Calculated properties

GeTiO3 (I4/m) / HSE06 / calculated smallest direct gap: 2.768 eV
Y2ScGaN4 (Pmm2), on the lattice of Y2ScInN4 / HSE06 / calculated smallest direct gap: 1.681 eV
La₂TaNbO₈ (C2), +1.6% (100) biaxial strain, out-of-plane dimension fixed / evGW0@r²SCAN / calculated smallest direct gap: 6.134 eV
LiN₃ (R3̄m), +1.12% [0001]/[11̄00] shear strain / HSEsol / calculated smallest direct gap: 5.381 eV